DFT results

We ran r2SCAN+rVV10 on Cu2ZnGeTe4 (I-42m) (remark: only rough, in a semimetal) and found that its ratio of the two largest principal plasma energies (smaller/larger) is 1.

We ran r2SCAN+rVV10 on beta1-Ni3Si and found that its ratio of the two largest principal plasma energies (smaller/larger) is 1, its flat-surface solar absorptance is 34 %, its visible light transmittance of a film 10 nm thick is 16 %, its plasmonic figure of merit −ε′/ε″ at 633 nm is 0.43, its reflectance (633 nm) is 69 % and its difference in reflectivity between polarization directions at a wavelength of 633 nm is 0 points.

When Ru2TiSc (Fm-3m) is calculated with r²SCAN, the ratio of the two largest principal plasma energies (smaller/larger) is 1, the flat-surface solar absorptance is 43 %, the visible light transmittance of a film 10 nm thick is 18 %, the plasmonic figure of merit −ε′/ε″ at 633 nm is 0.00, the reflectance (633 nm) is 55 % and the difference in reflectivity between polarization directions at a wavelength of 633 nm is 0 points.

We ran r²SCAN on Hf5C4N (Immm) and found that its ratio of the two largest principal plasma energies (smaller/larger) is 0.91, its flat-surface solar absorptance is 56 %, its visible light transmittance of a film 200 nm thick is 0.00 %, its plasmonic figure of merit −ε′/ε″ at 555 nm is 0.00, its reflectance (555 nm) is 37 % and its difference in reflectivity between polarization directions at a wavelength of 555 nm is 4 points.

We ran r²SCAN on Al2Ir3Ti (P4/mmm) and found that its ratio of the two largest principal plasma energies (smaller/larger) is 0.85, its flat-surface solar absorptance is 47 %, its visible light transmittance of a film 10 nm thick is 26 %, its plasmonic figure of merit −ε′/ε″ at 633 nm is 0.00, its reflectance (633 nm) is 52 % and its difference in reflectivity between polarization directions at a wavelength of 633 nm is 19 points.

When Ti5CN4 (R-3m) is calculated with r2SCAN+rVV10, the ratio of the two largest principal plasma energies (smaller/larger) is 1, the flat-surface solar absorptance is 34 %, the visible light transmittance of a film 10 nm thick is 66 %, the plasmonic figure of merit −ε′/ε″ at 633 nm is 1.22, the reflectance (633 nm) is 61 % and the difference in reflectivity between polarization directions at a wavelength of 633 nm is 9 points.

When ZnPt5Mn2 (P4/mmm) is calculated with r²SCAN, the ratio of the two largest principal plasma energies (smaller/larger) is 1, the flat-surface solar absorptance is 39 %, the visible light transmittance of a film 10 nm thick is 15 %, the plasmonic figure of merit −ε′/ε″ at 633 nm is 0.00, the reflectance (633 nm) is 61 % and the difference in reflectivity between polarization directions at a wavelength of 633 nm is 7 points.

We ran r2SCAN+rVV10 on Y2CuGe4 (Amm2) and found that its ratio of the two largest principal plasma energies (smaller/larger) is 0.93, its flat-surface solar absorptance is 43 %, its visible light transmittance of a film 10 nm thick is 22 %, its plasmonic figure of merit −ε′/ε″ at 1550 nm is 0.28, its reflectance (1550 nm) is 68 % and its difference in reflectivity between polarization directions at a wavelength of 1550 nm is 14 points.

When GaNi2Y4Ge4 (C2/m) is calculated with r²SCAN, the ratio of the two largest principal plasma energies (smaller/larger) is 0.91, the flat-surface solar absorptance is 47 %, the visible light transmittance of a film 10 nm thick is 24 %, the plasmonic figure of merit −ε′/ε″ at 633 nm is 0.00, the reflectance (633 nm) is 51 % and the difference in reflectivity between polarization directions at a wavelength of 633 nm is 11 points.

We ran r2SCAN+rVV10 on Rh4Sc3 (R-3) and found that its ratio of the two largest principal plasma energies (smaller/larger) is 0.92, its flat-surface solar absorptance is 41 %, its visible light transmittance of a film 10 nm thick is 29 %, its plasmonic figure of merit −ε′/ε″ at 633 nm is 0.32, its reflectance (633 nm) is 59 % and its difference in reflectivity between polarization directions at a wavelength of 633 nm is 5 points.

When Hg7In (Fm-3m) is calculated with r²SCAN, the ratio of the two largest principal plasma energies (smaller/larger) is 1, the flat-surface solar absorptance is 38 %, the visible light transmittance of a film 10 nm thick is 12 %, the plasmonic figure of merit −ε′/ε″ at 633 nm is 0.00, the reflectance (633 nm) is 55 % and the difference in reflectivity between polarization directions at a wavelength of 633 nm is 0 points.

When Tc4PrSi2 (Cmmm) is calculated with r²SCAN, the ratio of the two largest principal plasma energies (smaller/larger) is 0.92, the flat-surface solar absorptance is 46 %, the visible light transmittance of a film 10 nm thick is 20 %, the plasmonic figure of merit −ε′/ε″ at 633 nm is 0.00, the reflectance (633 nm) is 50 % and the difference in reflectivity between polarization directions at a wavelength of 633 nm is 9 points.

When La3RhPd (P21/c) is calculated with r²SCAN, the ratio of the two largest principal plasma energies (smaller/larger) is 0.88, the flat-surface solar absorptance is 43 %, the visible light transmittance of a film 10 nm thick is 31 %, the plasmonic figure of merit −ε′/ε″ at 633 nm is 0.16, the reflectance (633 nm) is 53 % and the difference in reflectivity between polarization directions at a wavelength of 633 nm is 2 points.

We ran r²SCAN on GaTi2C MAX phase and found that its ratio of the two largest principal plasma energies (smaller/larger) is 1, its flat-surface solar absorptance is 48 %, its visible light transmittance of a film 200 nm thick is 0.00 %, its plasmonic figure of merit −ε′/ε″ at 555 nm is 0.00, its reflectance (555 nm) is 50 % and its difference in reflectivity between polarization directions at a wavelength of 555 nm is 7 points.

We ran r2SCAN+rVV10 on PbSi3 (P-4m2) (remark: only rough, in a semimetal) and found that its ratio of the two largest principal plasma energies (smaller/larger) is 0.94.

When DyAl2Ge2 (P-3m1) is calculated with r²SCAN, the ratio of the two largest principal plasma energies (smaller/larger) is 1, the flat-surface solar absorptance is 48 %, the visible light transmittance of a film 10 nm thick is 28 %, the plasmonic figure of merit −ε′/ε″ at 633 nm is 0.00, the reflectance (633 nm) is 44 % and the difference in reflectivity between polarization directions at a wavelength of 633 nm is 0 points.

We ran r²SCAN on TiYSi (P4/nmm) and found that its ratio of the two largest principal plasma energies (smaller/larger) is 1, its flat-surface solar absorptance is 52 %, its visible light transmittance of a film 10 nm thick is 25 %, its plasmonic figure of merit −ε′/ε″ at 633 nm is 0.00, its reflectance (633 nm) is 48 % and its difference in reflectivity between polarization directions at a wavelength of 633 nm is 8 points.

When NiCu7 (Fm-3m) is calculated with r²SCAN, the ratio of the two largest principal plasma energies (smaller/larger) is 1, the flat-surface solar absorptance is 25 %, the visible light transmittance of a film 200 nm thick is 0.00 %, the plasmonic figure of merit −ε′/ε″ at 555 nm is 0.96, the reflectance (555 nm) is 69 % and the difference in reflectivity between polarization directions at a wavelength of 555 nm is 0 points.

When La5IrIn2 (Pbam) is calculated with r²SCAN, the ratio of the two largest principal plasma energies (smaller/larger) is 0.96, the flat-surface solar absorptance is 43 %, the visible light transmittance of a film 10 nm thick is 29 %, the plasmonic figure of merit −ε′/ε″ at 532 nm is 0.296, the reflectance (532 nm) is 54 % and the difference in reflectivity between polarization directions at a wavelength of 532 nm is 11 points.

When ScDySb (P4/nmm) is calculated with r²SCAN, the ratio of the two largest principal plasma energies (smaller/larger) is 1, the flat-surface solar absorptance is 56 %, the visible light transmittance of a film 10 nm thick is 40 %, the plasmonic figure of merit −ε′/ε″ at 633 nm is 0.00, the reflectance (633 nm) is 40 % and the difference in reflectivity between polarization directions at a wavelength of 633 nm is 2 points.

When Ga4Co5Fe (P4/mmm) is calculated with r²SCAN, the ratio of the two largest principal plasma energies (smaller/larger) is 1, the flat-surface solar absorptance is 46 %, the visible light transmittance of a film 200 nm thick is 0.00 %, the plasmonic figure of merit −ε′/ε″ at 555 nm is 0.00, the reflectance (555 nm) is 52 % and the difference in reflectivity between polarization directions at a wavelength of 555 nm is 0 points.

When Nb2ScC3 (Pnma) is calculated with r²SCAN, the ratio of the two largest principal plasma energies (smaller/larger) is 0.91, the flat-surface solar absorptance is 50 %, the visible light transmittance of a film 10 nm thick is 31 %, the plasmonic figure of merit −ε′/ε″ at 633 nm is 0.00, the reflectance (633 nm) is 41 % and the difference in reflectivity between polarization directions at a wavelength of 633 nm is 2 points.

When PtLaGeSi (Cmcm) is calculated with r²SCAN, the ratio of the two largest principal plasma energies (smaller/larger) is 0.91, the flat-surface solar absorptance is 46 %, the visible light transmittance of a film 10 nm thick is 28 %, the plasmonic figure of merit −ε′/ε″ at 633 nm is 0.00, the reflectance (633 nm) is 48 % and the difference in reflectivity between polarization directions at a wavelength of 633 nm is 6 points.

We ran r²SCAN on Co7Fe (Im-3m) and found that its ratio of the two largest principal plasma energies (smaller/larger) is 1, its flat-surface solar absorptance is 30 %, its visible light transmittance of a film 10 nm thick is 29 %, its plasmonic figure of merit −ε′/ε″ at 633 nm is 0.10, its reflectance (633 nm) is 45 % and its difference in reflectivity between polarization directions at a wavelength of 633 nm is 0 points.

When Zr9Hf3O4 (R32) is calculated with r²SCAN, the ratio of the two largest principal plasma energies (smaller/larger) is 0.62, the flat-surface solar absorptance is 46 %, the visible light transmittance of a film 10 nm thick is 23 %, the plasmonic figure of merit −ε′/ε″ at 633 nm is 0.00, the reflectance (633 nm) is 52 % and the difference in reflectivity between polarization directions at a wavelength of 633 nm is 8 points.

We ran r²SCAN on Li2Cu7Zn3 (Fmmm) and found that its ratio of the two largest principal plasma energies (smaller/larger) is 0.94, its flat-surface solar absorptance is 16 %, its visible light transmittance of a film 10 nm thick is 50 %, its plasmonic figure of merit −ε′/ε″ at 633 nm is 4.43, its reflectance (633 nm) is 90 % and its difference in reflectivity between polarization directions at a wavelength of 633 nm is 3 points.

We ran r²SCAN on Sc5SiS4 (I4/m) and found that its ratio of the two largest principal plasma energies (smaller/larger) is 0.86, its flat-surface solar absorptance is 50 %, its visible light transmittance of a film 200 nm thick is 0.00 %, its plasmonic figure of merit −ε′/ε″ at 555 nm is 0.00, its reflectance (555 nm) is 32 % and its difference in reflectivity between polarization directions at a wavelength of 555 nm is 2 points.

We ran r²SCAN on Pd2Pr3Ge3 (Cmcm) and found that its ratio of the two largest principal plasma energies (smaller/larger) is 0.80, its flat-surface solar absorptance is 51 %, its visible light transmittance of a film 10 nm thick is 35 %, its plasmonic figure of merit −ε′/ε″ at 633 nm is 0.00, its reflectance (633 nm) is 46 % and its difference in reflectivity between polarization directions at a wavelength of 633 nm is 13 points.

When Co2NbB (P21/c) is calculated with r²SCAN, the ratio of the two largest principal plasma energies (smaller/larger) is 0.88, the flat-surface solar absorptance is 42 %, the visible light transmittance of a film 10 nm thick is 14 %, the plasmonic figure of merit −ε′/ε″ at 633 nm is 0.00, the reflectance (633 nm) is 57 % and the difference in reflectivity between polarization directions at a wavelength of 633 nm is 3 points.

When CrB-type GaLa is calculated with r²SCAN, the ratio of the two largest principal plasma energies (smaller/larger) is 0.83, the flat-surface solar absorptance is 46 %, the visible light transmittance of a film 10 nm thick is 20 %, the plasmonic figure of merit −ε′/ε″ at 633 nm is 0.00, the reflectance (633 nm) is 53 % and the difference in reflectivity between polarization directions at a wavelength of 633 nm is 1 points.

When Ti4AlN3 MAX phase is calculated with r2SCAN+rVV10, the ratio of the two largest principal plasma energies (smaller/larger) is 0.96, the flat-surface solar absorptance is 39 %, the visible light transmittance of a film 10 nm thick is 22 %, the plasmonic figure of merit −ε′/ε″ at 633 nm is 0.33, the reflectance (633 nm) is 66 % and the difference in reflectivity between polarization directions at a wavelength of 633 nm is 10 points.

We ran r2SCAN+rVV10 on Sr6Sb3O (Cmc21) and found that its ratio of the two largest principal plasma energies (smaller/larger) is 0.63, its flat-surface solar absorptance is 75 %, its visible light transmittance of a film 10 nm thick is 55 %, its plasmonic figure of merit −ε′/ε″ at 633 nm is 0.00, its reflectance (633 nm) is 27 % and its difference in reflectivity between polarization directions at a wavelength of 633 nm is 3 points.